Calculated properties

With r²SCAN, we obtain for In2Al4As4BiP (P3m1) (2 + 2 superlattice) a density of 4.755 g cm⁻³, a mean NN distance of 2.502 Å, a unit cell dimension a of 4.141 Å, a c-axis length of 41.26 Å, an average distance from P to its 4 nearest neighbors of 2.500 Å and an average distance from Bi to its 4 nearest neighbors of 2.769 Å.
With PBE, we obtain for Au2CuPdIn3Sn (Pm, #6) (superlattice with a 2 + 2 repeat) a density of 10.37 g cm⁻³, a mean NN distance of 2.760 Å, a unit cell dimension a of 8.643 Å, a b lattice parameter of 3.661 Å, a c-axis length of 10.39 Å and a lattice angle β of the conventional cell of 90.17 deg.
Calculations on NaLiMgGeO4 (C2/m, #12) (superlattice with a 2 + 2 repeat) with PBEsol yield a density of 4.070 g cm⁻³, a mean NN distance of 1.988 Å, a unit cell dimension a of 10.48 Å, a b lattice parameter of 2.953 Å, a c-axis length of 10.29 Å and a lattice angle β of the conventional cell of 102.0 deg.
Calculations on Co2Cu2AlIn (P3m1) (2 + 2 superlattice) with PBE yield a density of 7.641 g cm⁻³, a mean NN distance of 2.547 Å, a unit cell dimension a of 2.793 Å, a c-axis length of 24.87 Å, an average distance from Al to its 12 nearest neighbors of 2.668 Å and an average distance from In to its 12 nearest neighbors of 2.798 Å.
With r2SCAN+D3(BJ), we obtain for TiWSe4 (P-6m2, #187) a density of 7.139 g cm⁻³, a mean NN distance of 2.543 Å, a unit cell dimension a of 3.381 Å, a c-axis length of 12.86 Å and an average distance from W to its 6 nearest neighbors of 2.547 Å.
Calculations on MgCdS2 (I-42d, #122) with PBEsol yield a density of 3.533 g cm⁻³, a mean NN distance of 2.464 Å, a unit cell dimension a of 5.727 Å, a c-axis length of 11.51 Å and an average distance from S to its 4 nearest neighbors of 2.485 Å.
Calculations on CoNiSi2Ge2 (R-3m, #166) (superlattice with a 2 + 2 repeat) with PBEsol yield a density of 6.438 g cm⁻³, a mean NN distance of 2.340 Å, a unit cell dimension a of 3.864 Å, a c-axis length of 19.09 Å, an average distance from Si to its 4 nearest neighbors of 2.374 Å and an average distance from Ge to its 4 nearest neighbors of 2.374 Å.
Calculations on CsRbSe (P4/mmm) (2 + 2 superlattice) with PBEsol yield a density of 3.677 g cm⁻³, a mean NN distance of 3.507 Å, a unit cell dimension a of 5.744 Å, a c-axis length of 16.28 Å, an average distance from Rb to its 4 nearest neighbors of 3.470 Å and an average distance from Cs to its 4 nearest neighbors of 3.572 Å.